LaScGe [I4/mmm] by r²SCAN -> shear modulus 43.0 GPa, Young's modulus 106 GPa, Poisson ratio 0.23, density 5.45 g/cm³, hydrostatic bulk modulus 64.6 GPa, universal anisotropy index 0.22
Mg₃NiCu₂ [Cmmm] by r²SCAN -> shear modulus 36.3 GPa, Young's modulus 95.0 GPa, Poisson ratio 0.31, density 4.88 g/cm³, hydrostatic bulk modulus 83.2 GPa, universal anisotropy index 4.4
Zr₂CO [C2/c] by r²SCAN -> shear modulus 124 GPa, Young's modulus 312 GPa, Poisson ratio 0.25, density 6.92 g/cm³, hydrostatic bulk modulus 212 GPa, universal anisotropy index 0.29
MgZr5N6 [C2/m] by r²SCAN -> shear modulus 164 GPa, Young's modulus 403 GPa, Poisson ratio 0.23, density 6.62 g/cm³, hydrostatic bulk modulus 245 GPa, universal anisotropy index 0.08
ScZrAu2Zn2 [P-3m1] by r²SCAN -> shear modulus 40.1 GPa, Young's modulus 108 GPa, Poisson ratio 0.34, density 10.3 g/cm³, hydrostatic bulk modulus 105 GPa, universal anisotropy index 1.4
Ba₂PdAl₃ [P6₃/mmc] by r²SCAN -> shear modulus 22.4 GPa, Young's modulus 56.3 GPa, Poisson ratio 0.26, density 5.01 g/cm³, hydrostatic bulk modulus 34.7 GPa, universal anisotropy index 0.99
CsRe3O6F10 [P-1] by r²SCAN -> shear modulus 5.3 GPa, Young's modulus 13.6 GPa, Poisson ratio 0.27, density 4.83 g/cm³, hydrostatic bulk modulus 9.8 GPa, universal anisotropy index 0.70
C₈H₈N₄O₂S [Cc] by r2SCAN+rVV10 -> shear modulus 6.5 GPa, Young's modulus 16.1 GPa, Poisson ratio 0.25, density 1.62 g/cm³, hydrostatic bulk modulus 6.8 GPa, universal anisotropy index 4.5
AgInTeSe [Cc] by r2SCAN+rVV10 -> shear modulus 13.2 GPa, Young's modulus 36.3 GPa, Poisson ratio 0.38, density 5.86 g/cm³, hydrostatic bulk modulus 48.6 GPa, universal anisotropy index 1.1
LaMg₂Ag₄ [I4/mmm] by r²SCAN -> shear modulus 25.9 GPa, Young's modulus 69.2 GPa, Poisson ratio 0.34, density 7.05 g/cm³, hydrostatic bulk modulus 69.7 GPa, universal anisotropy index 0.47
C₆H₁₈B₁₀O₂ [P1̄] by r2SCAN+rVV10 -> shear modulus 6.9 GPa, Young's modulus 17.2 GPa, Poisson ratio 0.25, density 1.26 g/cm³, hydrostatic bulk modulus 11.2 GPa, universal anisotropy index 0.47
La₄InTe₂Se [P2/m] by r2SCAN+rVV10 -> shear modulus 27.6 GPa, Young's modulus 71.3 GPa, Poisson ratio 0.29, density 6.35 g/cm³, hydrostatic bulk modulus 56.7 GPa, universal anisotropy index 3.2